formula & space group & functional & remark & result \\
\hline
orthorhombic SnSi$_{2}$O$_{6}$ & C222, no. 21 & r2SCAN & - & mean distance from Sn to its 4 nearest neighbours 1.923 Å \\
GaAlSb2 & R3m & LAK & - & calculated smallest direct gap 0.895 eV \\
orthorhombic RuNiCoSi$_{6}$ & Imm2, no. 44 & PBEsol & doubtful: the cell and its end members may not have kept one structure & energy of mixing from CoNi2Si6 and CoRu2Si6 in the Immm structure 18.38 meV/atom \\
cubic ordered Cd$_{0.25}$Hg$_{0.75}$S & P$\bar{4}$3m, no. 215 & PBEsol & - & volume 25.4 Å³ per atom \\